[DFT-r2SCAN] NaAuIn3Pb (space group P4/nmm): E_form = -0.26 eV per atom
[r²SCAN+U] pyroxene CaNiGe2O6 (010) surface: surface energy σ = 0.95 J/m²
[DFT-HSE06] InAl4N5 (space group I-4): HSE06 bulk modulus = 197 GPa, shear modulus calculated with the HSE06 hybrid functional = 112 GPa, HSE06 Young's modulus = 283 GPa
[DFT-r2SCAN] LiBa3Cu2Se2SF3 (201) surface (space group Pmmn): valence band maximum below the vacuum level = 3.54 eV